Calculations on Sc2RuGa (space group P4/mmm) with r²SCAN yield a 3d orbital population per Sc atom (occupied states) of 1.8, a band center ε_3d − EF of occupied Sc states of -1.94 eV, a 4d orbital population per Ru atom (occupied states) of 7.5, a band center ε_4d − EF of occupied Ru states of -2.09 eV, a 4s orbital population per Ga atom (occupied states) of 1.2 and a band center ε_4s − EF of occupied Ga states of -6.52 eV. With r²SCAN+rVV10, we obtain for C2H4K2N8O2 (space group P21/c) an average electron effective mass of 13.00 m_e. Calculations on Ti4C2BiS (space group P-6m2) with r²SCAN yield a shear modulus G of 82.7 GPa, a modulus of elasticity in tension of 209 GPa, a ν of 0.26, a calculated density of 6.69 g/cm^3, a B of 145 GPa and a Ranganathan–Ostoja-Starzewski anisotropy index of 0.07. Calculations on CaPd2Al3 (space group Cmcm) with r²SCAN yield a color coordinate L* of 76, a colour parameter a* of 1, a b* (CIELAB color) of 4 and a chroma (C*ab) of 4. Calculations on LaAu11Ga (space group C2/m) with r²SCAN yield a Vzz at the La nucleus of -2.45 ×10²¹ V/m², an electric field gradient asymmetry η at the lanthanum nucleus of 0.39, a La quadrupolar coupling constant CQ (absolute value) of 12.2 MHz, a highest zero-field quadrupole resonance frequency of the La nuclei of 2.58 MHz, a Vzz at the Ga nucleus of -9.29 ×10²¹ V/m² and an electric field gradient asymmetry η at the gallium nucleus of 0.06. With HSE, we obtain for K3Li2VF8 (space group P-3m1) a computed energy gap of 3.6 eV. With r²SCAN, we obtain for Hf6O (space group R-3) an elastic stiffness constant C15 of -4.0 GPa. Calculations on SnSbSe3 (space group P21/m) with r²SCAN+rVV10 yield a Sn 5s PDOS at EF (states/eV/Sn atom) of 0.50, a Sn 5p PDOS at EF (states/eV/Sn atom) of 0.067, a Sb 5s PDOS at EF (states/eV/Sb atom) of 0.13, a Sb 5p PDOS at EF (states/eV/Sb atom) of 0.13 and a Se 4p PDOS at EF (states/eV/Se atom) of 0.48. Calculations on K3MgNp2O9 (space group P3m1) with r²SCAN+U yield a first-neighbor distance r(Np–O) of 1.96 Å, a first-neighbor distance r(Mg–O) of 2.10 Å and a first-neighbor distance r(K–O) of 2.88 Å. Calculations on KHg2Br5 (space group P21/m) with r²SCAN+rVV10 yield a computed min. direct gap (incl. SOC) of 2.22 eV. With r²SCAN, we obtain for Sr2Au4Zn3Bi (space group P-4m2) a density of states at the Fermi energy including spin-orbit interaction of 0.39 per eV per atom. With r²SCAN+rVV10, we obtain for C11H22INO2 (space group P21) a first-neighbor distance r(H–O) of 0.98 Å, a first-neighbor distance r(C–H) of 1.08 Å, a first-neighbor distance r(C–N) of 1.49 Å and a first-neighbor distance r(H–I) of 2.44 Å.